DFT results

Q: What does optB88-vdW give for a sheet of Ta3NbS8 [P-3m1] (1 layer)?
A: The vacuum work function is 5.47 eV.

Q: What does GGA-PBEsol give for a neutral missing hafnium atom (v_{Hf}) in HfWO₅ [Pmma] (28-atom cell) (remark: doubtful)?
A: The maximum local spin moment is 0.960 μB.

Task: estimate the GGA-PBEsol result for a neutral missing ytterbium atom (v_{Yb}) in YbSi [Cmcm] (32-atom cell).
Answer: DOS near E_F (about ±0.4 eV) 0.372 states/eV per atom

Q: What does r²SCAN give for indium substituting for mercury (In_{Hg}) in Cd₂HgS₂Se [P3m1] (1 in 4) (remark: doubtful)?
A: The substitution energy is -0.49 eV.

Task: estimate the GGA-PBEsol result for zinc substituting for copper (Zn_{Cu}) in copper diphosphide (CuP₂) [P2₁/c] (1 in 8).
Answer: substitution energy 0.82 eV

Task: estimate the optB88-vdW result for 2H-tantalum disulfide (remark: doubtful).
Answer: DOS near E_F (about ±0.4 eV) 0.627 states/eV per atom

Q: What does GGA-PBEsol give for the (110) facet of B2 cobalt aluminide (6.0 Å film) (remark: doubtful: it includes the strain energy of another functional's geometry)?
A: The surface energy γ is 2.47 J m⁻².

Task: estimate the GGA-PBEsol result for the (0001) facet of LiAg₂ [P3̄m1] (13.7 Å film).
Answer: vacuum work function 3.99 eV

Q: What does r²SCAN give for the (100) facet of NaAlSi [P4/nmm] (8.1 Å film)?
A: The IP is 3.42 eV.

Task: estimate the GGA-PBE result for the (100) facet of indium bismuthide (InBi) [P4/nmm] (9.7 Å film).
Answer: calculated bandgap 0.00 eV

Q: What does PET-OMat-S (machine-learned potential) give for MgPbSSe [R3m]?
A: The ΔH_f is -0.89 eV atom⁻¹.

Q: What does WC give for MgCd₂Zn₃O₆ [P31m] (remark: doubtful: it includes the strain energy of another functional's geometry)?
A: The mixing energy relative to CdZnO₂ and MgZnO₂ in the P3m1 structure is -6.790 meV/atom.